Simulation summary

formula & case & functional & remark & result \\
\hline
amorphous In-Ga-Zn oxide (In:Ga:Zn = 2:3:1) & O atom (bonded to 2 Ga at 1.84 Å), defect-free, quenched sample 7 & HSE06 on r2SCAN geometries & such values missed their lab check; a learned potential made the glass & NQCC C_Q for ¹⁷O 5.13 MHz \\
gallium zinc oxide (amorphous, 2 Ga per 1 Zn) & O atom (bonded to 2 Ga and 1 Zn; 2.79 Å from the defect) at interstitial H (charge -1; as H on metal; nearest metals Ga at 1.5 Å, Zn at 2.2 Å, Ga at 2.7 Å, Ga at 3.2 Å and Zn at 3.7 Å) & HSE06 on r2SCAN geometries & such values missed their lab check; a learned potential made the glass; usually not the lowest form at this charge & NQCC C_Q for ¹⁷O 5.26 MHz \\
amorphous In-Ga oxide (In:Ga = 2:1) & O atom (bonded to 2 In and 1 Ga; 3.27 Å from the defect) at interstitial H (charge -1; as a hydroxyl; nearest metals In at 2.6 Å, In at 2.6 Å, In at 2.6 Å, Ga at 2.8 Å and In at 2.9 Å) & r²SCAN & such values missed their lab check; a learned potential made the glass; it may ionize in a larger cell; metals trap two of the electrons, and in HSE06 such forms are almost never as stable as charge +1 & NQCC C_Q for ¹⁷O 5.44 MHz; η (EFG) 0.41 \\
non-crystalline Ga2O3 & O atom (bonded to 3 Ga at 1.83 to 1.92 Å) (the higher in coupling of 2 such), defect-free, melt-quenched sample 5 & HSE06 on r2SCAN geometries & such values missed their lab check; a learned potential made the glass & NQCC C_Q for ¹⁷O 6.40 MHz \\
indium gallium oxide (amorphous, 1 In per 2 Ga) & O atom (bonded to 2 In and 1 Ga; 2.92 Å from the defect) at an O vacancy holding one H (charge -1; as H on metal; the missing O was bonded to 3 Ga; nearest metals Ga at 1.6 Å, In at 2.2 Å, Ga at 2.3 Å, Ga at 2.9 Å and Ga at 3.4 Å) & LAK on r2SCAN geometries & such values missed their lab check; a learned potential made the glass; metals trap two of the electrons, and in HSE06 such forms are almost never as stable as charge +1 & NQCC C_Q for ¹⁷O -3.73 MHz \\
gallium zinc oxide (amorphous, 1 Ga per 2 Zn) & O atom (bonded to 4 Zn at 1.96 to 2.09 Å), defect-free, melt-quenched sample 3 & r²SCAN & such values missed their lab check; a learned potential made the glass & NQCC C_Q for ¹⁷O -1.60 MHz; η (EFG) 0.24 \\
gallium zinc oxide (amorphous, 5 Ga per 1 Zn) & O atom (bonded to 3 Ga and 1 Zn; to 2 Ga and 1 Zn without the defect; 2.44 Å from the defect) at interstitial H (charge -1; as H on metal; nearest metals Ga at 1.6 Å, Ga at 2.3 Å, Ga at 2.6 Å, Ga at 3.0 Å and Ga at 3.2 Å) & HSE06 on r2SCAN geometries & such values missed their lab check; a learned potential made the glass; usually not the lowest form at this charge & NQCC C_Q for ¹⁷O 3.49 MHz \\
amorphous In-Zn oxide (In:Zn = 1:2) & O atom (bonded to 1 In and 3 Zn; 3.42 Å from the defect) at an O vacancy (charge 0; the missing O was bonded to 2 In and 2 Zn; nearest metals Zn at 2.1 Å, Zn at 2.2 Å, In at 2.3 Å, In at 2.6 Å and Zn at 3.3 Å) & LAK on r2SCAN geometries & such values missed their lab check; a learned potential made the glass & NQCC C_Q for ¹⁷O 1.45 MHz \\
indium zinc oxide (amorphous, 2 In per 1 Zn) & O atom (bonded to 2 In and 2 Zn; 2.68 Å from the defect) at interstitial H (charge +1; as a hydroxyl; nearest metals Zn at 2.4 Å, In at 2.5 Å, In at 2.6 Å, In at 2.7 Å and Zn at 2.8 Å) & HSE06 on r2SCAN geometries & such values missed their lab check; a learned potential made the glass & NQCC C_Q for ¹⁷O -1.66 MHz \\
indium gallium oxide (amorphous, 1 In per 1 Ga) & O atom (bonded to 2 In and 1 Ga at 1.80 to 2.10 Å), defect-free, melt-quenched sample 6 & HSE06 on r2SCAN geometries & such values missed their lab check; a learned potential made the glass & NQCC C_Q for ¹⁷O 3.96 MHz \\
amorphous mixed oxide of indium, gallium and zinc in the atomic proportions 3:2:1 & O atom (bonded to 2 Ga and 2 Zn; 2.31 Å from the defect) at an O vacancy (charge +2; the missing O was bonded to 2 In, 1 Ga and 1 Zn; nearest metals In at 2.3 Å, In at 2.3 Å, Ga at 2.3 Å, Zn at 2.4 Å and Ga at 3.6 Å) & LAK on r2SCAN geometries & such values missed their lab check; a learned potential made the glass; includes a lasting rearrangement of the glass & NQCC C_Q for ¹⁷O -1.83 MHz \\
amorphous Ga-Zn oxide (Ga:Zn = 1:1) & O atom (bonded to 3 Ga; 2.80 Å from the defect) at an O vacancy holding one H (charge +1; as H on metal; the missing O was bonded to 1 Ga and 3 Zn; nearest metals Ga at 1.9 Å, Zn at 2.1 Å, Zn at 2.7 Å, Ga at 2.8 Å and Zn at 3.1 Å) & HSE06 on r2SCAN geometries & such values missed their lab check; a learned potential made the glass & NQCC C_Q for ¹⁷O 6.11 MHz \\